DFT results

| Formula | Space group | Method | Bulk modulus [GPa] | experimental value |
|---|---|---|---|---|
| tetragonal GaIn2MnTi4 | P4/mmm | DFT (r2SCAN) | 103 | - |
| monoclinic Cu6CsF18 | P2/m | r²SCAN+U | 87 | - |
| AlPO4 | P-43m | DFT (r2SCAN) | 242 | AlPO4 (α-quartz type, P3121): bulk modulus 29.3 GPa (298 K, adiabatic, Hill average from single-crystal constants, ultrasonic pulse) |
| hexagonal Pd5La | P6/mmm | DFT (r2SCAN) | 140 | - |
| orthorhombic FeMgLi2O4 | Pmn2_1 | r²SCAN+U | 67 | - |
| orthorhombic MoPO4 | Pnma | DFT (r2SCAN) | 124 | - |
| CuCd3O4 | C2/m | r²SCAN+U | 133 | - |
| monoclinic VMgN2 | P2/c | DFT (r2SCAN) | 194 | - |
| monoclinic SnBiAgNaO6 | C2 | DFT (r2SCAN) | 64 | - |
| Al2(N3)3N | R-3m | DFT (r2SCAN) | 11 | - |
| trigonal OsTiScO6 | P321 | r²SCAN+U | 200 | - |
| orthorhombic Al6Mn | - | DFT (r2SCAN) | 91 | - |
| hexagonal Co7TiSc11B16 | P6/mmm | DFT (r2SCAN) | 166 | - |
| Bi | P-3m1 | r²SCAN+rVV10 | 21 | Bi (R-3m): bulk modulus 31.5 GPa (298 K, isothermal) |
| trigonal Al3FeN4 | P3m1 | DFT (r2SCAN) | 201 | - |
| tetragonal AlRu2Mn2 | I4/mmm | DFT (r2SCAN) | 160 | - |
| CsMoO3F | P-421m | DFT (PBEsol) | 43 | - |
| orthorhombic CuHfSi | Pnma | DFT (r2SCAN) | 165 | - |
| tetragonal Al6Fe3MoSi2 | P4/mmm | DFT (r2SCAN) | 143 | - |
| tetragonal SnInAu2ScTh | I-4 | DFT (r2SCAN) | 95 | - |
| monoclinic TlCaCd4O7H6F5 | Pm | r²SCAN+rVV10 | 89 | - |
| Cu2MgO4 | I41/amd | DFT (r2SCAN) | 83 | - |
| monoclinic FeNiHTeO6 | Pc | r²SCAN+U | 148 | - |
| tetragonal Co4CN5 | P-4m2 | DFT (r2SCAN) | 147 | - |